Calculated properties

- lead silicide (PbSi$_3$) (P$\bar{4}$m2): r²SCAN (remark: doubtful; metallic, and in good metals electrons carry most of the heat; the lattice part leaves out scattering by electrons, so may be too high) κ$_L$ along the c axis at 300 K 30.29 W/m·K
- NbAsO5 (P4/n): GGA-PBEsol (remark: doubtful) κ$_L$ along the c axis at 300 K 5.648 W/m·K